Computed values

With HSE06 on r2SCAN geometries, we obtain for a Ga atom (neighbours O at 1.81, 1.85, 1.89 and 1.90 Å; nearest metal Zn at 3.04 Å; 3.02 Å from the defect) at interstitial H (charge +1; as a hydroxyl; nearest metals Zn at 2.3 Å, Ga at 2.5 Å, In at 2.7 Å, Zn at 2.8 Å and Ga at 3.0 Å) in a-In–Ga–Zn–O with cation ratio In:Ga:Zn = 1:2:1 (remark: such values missed their lab check; a learned potential made the glass; includes a lasting rearrangement of the glass) a ⁷¹Ga quadrupolar coupling constant C_Q of 23.6 MHz and an EFG asymmetry parameter η of 0.29.
Calculations on a Ga atom (neighbours O at 1.90, 1.92, 1.93, 1.95 and 2.00 Å; nearest metal Ga at 2.89 Å; 2.28 Å from the defect) at an O vacancy (charge +2; the missing O was bonded to 1 Ga and 2 Zn; nearest metals Ga at 2.3 Å, Zn at 2.9 Å, Ga at 2.9 Å, Zn at 2.9 Å and Ga at 3.3 Å) in amorphous ternary oxide containing gallium and zinc in a mole ratio of 5 to 1 with HSE06 on r2SCAN geometries (remark: such values missed their lab check; a learned potential made the glass) yield a ⁷¹Ga quadrupolar coupling constant C_Q of 25.1 MHz and an EFG asymmetry parameter η of 0.42.
With r²SCAN, we obtain for a Ga atom (bonded to 4 O; 3.98 Å from the defect) at an O vacancy holding one H (charge -1; as H on metal; the missing O was bonded to 1 In, 1 Ga and 2 Zn; nearest metals Zn at 1.6 Å, In at 2.0 Å, In at 2.2 Å, Zn at 2.3 Å and Ga at 3.0 Å) in a-In–Ga–Zn–O with cation ratio In:Ga:Zn = 4:2:3 (remark: such values missed their lab check; a learned potential made the glass; it may ionize in a larger cell; metals trap two of the electrons, and in HSE06 such forms are almost never as stable as charge +1) a ⁷¹Ga quadrupolar coupling constant C_Q of -14.0 MHz and an EFG asymmetry parameter η of 0.89.
With HSE06 on r2SCAN geometries, we obtain for a Ga atom (bonded to 4 O; 3.94 Å from the defect) at an O vacancy holding two H (charge +2; as one H on metal and a hydroxyl; the missing O was bonded to 4 Ga; nearest metals Ga at 1.8 Å, Ga at 2.0 Å, Ga at 2.2 Å, Ga at 2.2 Å and Ga at 3.3 Å) in amorphous ternary oxide containing indium and gallium in a mole ratio of 1 to 2 (remark: such values missed their lab check; a learned potential made the glass) a ⁷¹Ga quadrupolar coupling constant C_Q of -16.4 MHz.
Calculations on a Ga atom (bonded to 4 O; to 5 O without the defect; 2.25 Å from the defect) at an O vacancy (charge 0; the missing O was bonded to 3 Ga; nearest metals Ga at 1.5 Å, Ga at 1.6 Å, Ga at 2.2 Å, Ga at 3.4 Å and Ga at 3.5 Å) in a-Ga2O3 with LAK on r2SCAN geometries (remark: such values missed their lab check; a learned potential made the glass; the sign means little, as η is near 1) yield a ⁷¹Ga quadrupolar coupling constant C_Q of 19.7 MHz.
With HSE06 on r2SCAN geometries, we obtain for a Ga atom (bonded to 4 O; 3.81 Å from the defect) at interstitial H (charge +1; as a hydroxyl; nearest metals Zn at 2.3 Å, Zn at 2.4 Å, Ga at 2.5 Å, Ga at 2.8 Å and In at 3.2 Å) in a-InGaZnO4 (cooling rate 270 K/ps) (remark: such values missed their lab check; a learned potential made the glass) a ⁷¹Ga quadrupolar coupling constant C_Q of -9.2 MHz.
With r2SCAN with semicore states, we obtain for a Ga atom (bonded to 5 O at 1.83 to 2.03 Å) in amorphous ternary oxide containing indium and gallium in a mole ratio of 2 to 1 (quenched structure 1, no defects) (remark: such values missed their lab check; a learned potential made the glass) a ⁷¹Ga quadrupolar coupling constant C_Q of 7.1 MHz.
Calculations on a Ga atom (bonded to 5 O; 3.85 Å from the defect) at interstitial H (charge +1; as a hydroxyl; nearest metals Ga at 2.2 Å, Ga at 2.3 Å, Ga at 2.6 Å, Ga at 2.8 Å and Ga at 3.4 Å) in amorphous Ga-Zn oxide (Ga:Zn = 2:1) with HSE06 on r2SCAN geometries (remark: such values missed their lab check; a learned potential made the glass) yield a ⁷¹Ga quadrupolar coupling constant C_Q of 17.0 MHz.
With LAK on r2SCAN geometries, we obtain for a Ga atom (bonded to 5 O; 3.26 Å from the defect) at an O vacancy holding one H (charge +1; as H on metal; the missing O was bonded to 1 In and 2 Ga; nearest metals Ga at 2.1 Å, In at 2.3 Å, Ga at 2.7 Å, Ga at 3.3 Å and In at 3.5 Å) in amorphous ternary oxide containing indium and gallium in a mole ratio of 3 to 1 (remark: such values missed their lab check; a learned potential made the glass) a ⁷¹Ga quadrupolar coupling constant C_Q of 9.2 MHz.
With LAK on r2SCAN geometries, we obtain for a Ga atom (bonded to 4 O; 2.91 Å from the defect) at an O vacancy holding one H (charge +1; as H on metal; the missing O was bonded to 2 In and 1 Zn; nearest metals In at 1.9 Å, Zn at 2.3 Å, In at 2.6 Å, Ga at 2.9 Å and Ga at 3.3 Å) in a-In–Ga–Zn–O with cation ratio In:Ga:Zn = 3:2:1 (remark: such values missed their lab check; a learned potential made the glass; includes a lasting rearrangement of the glass) a ⁷¹Ga quadrupolar coupling constant C_Q of -18.0 MHz.
Calculations on a Ga atom (bonded to 4 O at 1.78 to 1.92 Å) in amorphous ternary oxide containing indium and gallium in a mole ratio of 1 to 1 (quenched structure 1, no defects) with r2SCAN with semicore states (remark: such values missed their lab check; a learned potential made the glass) yield a ⁷¹Ga quadrupolar coupling constant C_Q of -26.6 MHz.
Calculations on a Ga atom (with a share of the trapped electrons; neighbours O at 1.86, 1.87 and 2.01 Å; nearest metal Ga at 2.38 Å; 4.33 Å from the defect) at an O vacancy holding one H (charge -1; as H on metal; the missing O was bonded to 3 Ga; nearest metals Ga at 1.8 Å, Ga at 1.9 Å, Ga at 2.3 Å, Zn at 3.1 Å and Zn at 3.2 Å) in amorphous ternary oxide containing gallium and zinc in a mole ratio of 1 to 1 with LAK on r2SCAN geometries (remark: such values missed their lab check; a learned potential made the glass; metals trap two of the electrons, and in HSE06 such forms are almost never as stable as charge +1; the sign means little, as η is near 1) yield a ⁷¹Ga quadrupolar coupling constant C_Q of 30.2 MHz and an EFG asymmetry parameter η of 0.93.
With LAK on r2SCAN geometries, we obtain for a Ga atom (with a share of the trapped electrons; neighbours O at 1.83, 1.83 and 1.93 Å; nearest metal Zn at 2.64 Å; 1.58 Å from the defect) at an O vacancy (charge 0; the missing O was bonded to 1 Ga and 3 Zn; nearest metals Ga at 1.6 Å, Zn at 1.6 Å, Zn at 1.9 Å, Zn at 2.5 Å and Zn at 3.3 Å) in a-In–Ga–Zn–O with cation ratio In:Ga:Zn = 1:3:6 (remark: such values missed their lab check; a learned potential made the glass) a ⁷¹Ga quadrupolar coupling constant C_Q of 17.2 MHz and an EFG asymmetry parameter η of 0.58.
With r²SCAN, we obtain for a Ga atom (bonded to 5 O; 2.94 Å from the defect) at interstitial H (charge -1; as a hydroxyl; nearest metals Zn at 2.3 Å, Zn at 2.4 Å, In at 2.5 Å, Ga at 2.6 Å and Ga at 2.8 Å) in amorphous In-Ga-Zn oxide (In:Ga:Zn = 1:1:2) (remark: such values missed their lab check; a learned potential made the glass; it may ionize in a larger cell; metals trap two of the electrons, and in HSE06 such forms are almost never as stable as charge +1) a ⁷¹Ga quadrupolar coupling constant C_Q of -28.4 MHz and an EFG asymmetry parameter η of 0.77.
Calculations on a Ga atom (bonded to 4 O; 3.21 Å from the defect) at an O vacancy (charge 0; the missing O was bonded to 2 In and 1 Zn; nearest metals In at 1.3 Å, In at 2.2 Å, Zn at 2.8 Å, Ga at 3.2 Å and In at 3.5 Å) in amorphous In-Ga-Zn oxide (In:Ga:Zn = 3:1:1) with LAK on r2SCAN geometries (remark: such values missed their lab check; a learned potential made the glass; includes a lasting rearrangement of the glass) yield a ⁷¹Ga quadrupolar coupling constant C_Q of -15.3 MHz.
With LAK on r2SCAN geometries, we obtain for a Ga atom (bonded to 4 O at 1.83 to 1.91 Å) in a-In–Ga–Zn–O with cation ratio In:Ga:Zn = 1:1:4 (quenched structure 4, no defects) (remark: such values missed their lab check; a learned potential made the glass) a ⁷¹Ga quadrupolar coupling constant C_Q of 23.9 MHz.
Calculations on a Ga atom (bonded to 4 O at 1.80 to 1.88 Å) (the lower in coupling of 2 such) in a-In–Ga–Zn–O with cation ratio In:Ga:Zn = 1:3:2 (quenched structure 4, no defects) with LAK on r2SCAN geometries (remark: such values missed their lab check; a learned potential made the glass) yield a ⁷¹Ga quadrupolar coupling constant C_Q of -11.4 MHz.
Calculations on a Ga atom (bonded to 4 O at 1.84 to 1.86 Å) in amorphous Ga-Zn oxide (Ga:Zn = 1:2) (defect-free, quenched sample 1) with r²SCAN (remark: such values missed their lab check; a learned potential made the glass) yield a ⁷¹Ga quadrupolar coupling constant C_Q of 9.4 MHz and an EFG asymmetry parameter η of 0.80.